First-principles data

| Compound | Space group | System | Method | Remark | ω_max(Γ) [cm^-1] |
|---|---|---|---|---|---|
| trigonal Ga₃AlAs₄ | P3m1, #156 | uniaxial strain ε = +2.4% along [0001] | GFN1-xTB (tight binding) | without LO-TO splitting | 312 |
| monoclinic Cd₂P₂O₇ (cadmium pyrophosphate) | C2/m, #12 | - | DFT (PBE) | without LO-TO splitting | 1037 |
| Ge3Si5 | Cm | -1.5% uniaxial strain along [100] | PET-OMat-S (machine-learned potential) | without LO-TO splitting | 483 |
| B2 TiNi | Pm-3m | - | DFT (PBE) | without LO-TO splitting | 203 |
| orthorhombic Mn₂Fe₅Pt | Amm2, #38 | - | PET-OMat-S (machine-learned potential) | without LO-TO splitting | 300 |
| trigonal MgCd₂S₂Se | P3m1, #156 | -0.8% (112̄0) biaxial strain | DFT (PBEsol) | without LO-TO splitting | 347 |
| tetragonal BaPbHf₂O₆ | P4/mmm, #123 | -3% (001) biaxial strain | MACE-MPA-0 (machine-learned potential) | without LO-TO splitting | 679 |
| tetragonal CaSnTi₂O₆ | P4mm, #99 | - | DFT (PBEsol) | without LO-TO splitting | 855 |
| orthorhombic InGa₃Sb₄ | Pmm2, #25 | - | PET-OMAD-S (machine-learned potential) | without LO-TO splitting | 212 |
| monoclinic Ba₄InNbO₈ | C2/m, #12 | - | MACE-MPA-0 (machine-learned potential) | without LO-TO splitting | 684 |
| cubic BaHg₃ | Pm3̄m, #221 | - | PET-OMAD-S (machine-learned potential) | without LO-TO splitting | 92 |
| monoclinic Sn₂Ge₃Si₃ | Cm, #8 | - | PET-MAD-S 1.6 (machine-learned potential) | without LO-TO splitting | 446 |